Computed values

1. strontium hexafluorozirconate in No. 225: DD-r2SCANH calculated lowest direct band-gap energy E_dir 13.60 eV
2. CsScGeBr6 in No. 149, +4.5% shear strain between [11-20] and [0001]: r2SCAN+D3(BJ) calculated lowest direct band-gap energy E_dir 3.028 eV
3. LiScC in No. 216, +1% uniaxial strain along [111]: PBE0 calculated lowest direct band-gap energy E_dir 2.345 eV
4. Sn2S3Se in No. 46, -3% biaxial strain in the (001) plane, other dimensions held: HISS calculated lowest direct band-gap energy E_dir 1.611 eV